DFT results

* TaSe [R-3m]: r²SCAN net magnetic moment μ 0.00 μB per atom
* Ho3HfRh4 [P4/mmm]: r²SCAN (remark: 4f moments left out) net magnetic moment μ 0.00 μB per atom
* SiTa3Te6 [Pnma]: r2SCAN+D4 net magnetic moment μ 0.00 μB per atom
* orthorhombic CaO3V [Pnma]: HSE net magnetic moment μ 0.00 μB per atom
* Sc7NbMo12O48 [P1]: r²SCAN (remark: the magnetic order is undecided) net magnetic moment μ 0.03 μB per atom
* B2TiV [Amm2]: r²SCAN net magnetic moment μ 0.00 μB per atom
* Y2Bi2O [C2/m]: r2SCAN+rVV10 net magnetic moment μ 0.00 μB per atom
* theta-Al2Cu: r²SCAN net magnetic moment μ 0.00 μB per atom
* C2K2O4 [Pbam]: r2SCAN+rVV10 net magnetic moment μ 0.00 μB per atom
* ordered Ga0.875Al0.125As [F-43m]: r2SCAN+rVV10 net magnetic moment μ 0.00 μB per atom
* ordered CdTe0.5Se0.5 [I-42d]: r²SCAN net magnetic moment μ 0.00 μB per atom
* Nb2S4Se2W [Cm]: r2SCAN+D4 net magnetic moment μ 0.06 μB per atom
* S4SbY6 [Cmcm]: r2SCAN+rVV10 net magnetic moment μ 0.00 μB per atom
* AlFO3Sr2 [P4/nmm]: r²SCAN net magnetic moment μ 0.00 μB per atom
* BeP2Pb [I-42d]: r2SCAN+rVV10 net magnetic moment μ 0.00 μB per atom
* In2NSc4 [I4/mmm]: r2SCAN+rVV10 net magnetic moment μ 0.00 μB per atom
* CuLuS3Sr [Cmcm]: HSE net magnetic moment μ 0.00 μB per atom
* Al4La [I4/mmm]: r²SCAN net magnetic moment μ 0.00 μB per atom
* AuCa4Zn3 [Pmm2]: r²SCAN net magnetic moment μ 0.00 μB per atom
* Ca8Y7Bi8SnSe32 [C2/m]: HSEsol (remark: the magnetic order is undecided) net magnetic moment μ 0.02 μB per atom
* AgCuTi4 [P4/mmm]: r²SCAN net magnetic moment μ 0.00 μB per atom
* Cu2Al2TeSe3 [C2]: r2SCAN+rVV10 net magnetic moment μ 0.00 μB per atom
* BiO4Pt2 [I41/a]: r²SCAN net magnetic moment μ 0.00 μB per atom
* Ir3Li5 [Fmmm]: r²SCAN net magnetic moment μ 0.00 μB per atom
* BrF4K [I4/mcm]: r2SCAN+U net magnetic moment μ 0.00 μB per atom
* ordered W0.875Mo0.125 [Im-3m]: GGA-PBEsol net magnetic moment μ 0.00 μB per atom
* NdSbZr [I4/mmm]: r2SCAN+rVV10 (remark: 4f moments left out; the magnetic order is undecided) net magnetic moment μ 0.14 μB per atom
* ordered InTe0.5Se0.5 [R3m]: r²SCAN net magnetic moment μ 0.00 μB per atom
* BiCaO6SrY [P-1]: r2SCAN+rVV10 net magnetic moment μ 0.00 μB per atom
* NiSmZn2 [Cmcm]: r²SCAN (remark: 4f moments left out) net magnetic moment μ 0.00 μB per atom
* NiC6ON2H4Cl2 [P2/c]: r2SCAN+rVV10 net magnetic moment μ 0.00 μB per atom
* Pt5SiSn [P4/mmm]: r²SCAN net magnetic moment μ 0.00 μB per atom